[harmonic transition-state theory on r2SCAN+rVV10//rev-vdW-DF2] reaction Ru(C6H6)(tmm)* + O* → Ru(C6H6)* + CH2C(CH2)CH2O* on Ru(0001), tmm: trimethylenemethane (remark: the same calculation in rev-vdW-DF2 missed its lab check on barriers; only an estimate, as no saddle converged): 200 °C forward rate constant per site at unit coverages, log10(k/s⁻¹) = 4.2, 300 °C forward rate constant per site at unit coverages, log10(k/s⁻¹) = 5.6, 400 °C forward rate constant per site at unit coverages, log10(k/s⁻¹) = 6.5, log₁₀(k_−1/s⁻¹), reverse step, per site with θ = 1 for each reacting adsorbate, T = 300 °C = -8.5
[LAK on r2SCAN geometries] amorphous gallium zinc oxide with an atomic Ga:Zn ratio of 1:1, O atom (bonded to 1 Ga and 3 Zn; 3.13 Å from the defect) at interstitial H (charge +1; as a hydroxyl; nearest metals Ga at 2.4 Å, Ga at 2.5 Å, Ga at 2.5 Å, Zn at 2.6 Å and Zn at 2.7 Å) (remark: such values missed their lab check; a learned potential made the glass): C_Q(¹⁷O) = -2.40 MHz
[harmonic transition-state theory on RPBE//rev-vdW-DF2] fluorine-assisted activation H2* + F* → HF* + H* on Ir(111) precovered with 7.8 F per nm², A = 1.03 nm² (remark: an adsorbed state may be short-lived; may be too fast, as any rise to the separated fragments isn't counted): 200 °C forward rate constant per site at unit coverages, log10(k/s⁻¹) = 11.2, 300 °C forward rate constant per site at unit coverages, log10(k/s⁻¹) = 11.4, 400 °C forward rate constant per site at unit coverages, log10(k/s⁻¹) = 11.6
[ωB97X-D3(BJ)] gaseous YMe2⁺, singlet, cation of: dimethylyttrium: Hirshfeld charge on Y = 1.33 e, stockholder (Hirshfeld) charge on each methyl ligand = -0.17 e
[transition-state theory on r2SCAN+rVV10] disordered RuO2 layer on Ru(0001), with 3.8 OH per nm² (a model of ruthenium's native oxide), reaction Hacac → C5H7O2* + H* (by C-H scission; Hacac = acetylacetone (enol)), 1.57 nm² supercell, gas pressure 10 Pa (remark: this method missed its lab check on sticking probabilities; a structure isn't fully relaxed; its electronic state is in doubt; one patch of a glass that a learned potential made; the path was followed in a higher electronic state; with estimated vibrations): log10 of the attempt frequency for reaction from the adsorbed state in s⁻¹ at 250 °C = 13.0, log10 of the forward rate constant from the adsorbed state (s⁻¹) at 250 °C = 3.4
[harmonic transition-state theory on optB88-vdW//rev-vdW-DF2] reaction Ru(acac)* → Ru* + acac* on Al-terminated RuAl(100), acac: acetylacetonate (remark: the same calculation in rev-vdW-DF2 missed its lab check on barriers; no saddle, and the path may rise further): log10 of the forward rate constant in s⁻¹ at 200 °C = 9.4, log10 of the forward rate constant in s⁻¹ at 300 °C = 10.0, log10 of the forward rate constant in s⁻¹ at 400 °C = 10.4
[DD-r2SCAN + one-dimensional multiphonon theory with HSE06 coupling] ZB GaAs, Pt-on-Ga substitution (Pt_{Ga}), spin magnetic moments of 0 and 1 μB in charge states -1 and -2, respectively (remark: the spin is unsure; a lower electronic state was found; the carrier changes its orbital on the way; such values missed their lab check badly, and real capture can be far faster): direct multiphonon electron capture cross-section at 300 K, charge state -1 = 1.7e-17 cm²
[HSE06 (partly with r2SCAN force constants) + T-matrix and Boltzmann transport] beta-Si3N4, C-on-N substitution (C_{N}), N 2c site on the threefold axis, -1 charge state, free-carrier scattering neglected, directionally averaged (remark: the same calculation in r2SCAN missed its lab check on dopants that give free carriers; the defect's scattering is probably a little low; the change in the bonds probably reaches beyond the atoms calculated; this method makes the pure crystal's conductivity far too high; a defect's relative effect may be much too large): defect concentration giving ΔκL/κL,0 = −10% at 300 K = 7.6e+19 cm^-3
[r2SCAN+rVV10] clean m-HfO2(-111) surface with an adsorbed Mo_5 cluster, lowest-energy 2D structure, lying flat: shortest intracluster Mo–Mo distance = 2.14 Å, shortest bond length to surface O = 2.07 Å, cluster net charge from Bader analysis = 0.81 e, net Hirshfeld spin moment of the cluster = 0.0 Bohr magnetons, metal–support adhesion energy of the whole cluster, with the free cluster held in its adsorbed shape (positive if bound) = 8.08 eV
[DFT-HSE06] α-AlF3 in R-3c, interstitial Ta (remark: a lower state may be missing; spin-orbit coupling matters here, and is left out; less sure for a partly filled d or f shell; an unsure finite-size correction; the host's gap may be too narrow; this method missed its lab check): E(5+/4+) - E_VBM = 2.62 eV, E_CBM - E(5+/4+) = 7.91 eV
[DFT-PBEsol] manganese at a Σ7 (321)[-111] symmetrical tilt grain boundary in face-centered cubic rhodium, Rh-site substitution, solute areal density 1.23 nm⁻²: Mn impurity moment = 3.09 Bohr magnetons
[DFT-r2SCAN] wurtzite AlN with a B cation site fraction of 25% and every dopant column along c fully occupied, zero stress, Al36B12N48 supercell, lowest-energy unconstrained polarization switching path found for 48 formula units (remark: not checked against measurements): polarization switching barrier = 82.8 meV per formula unit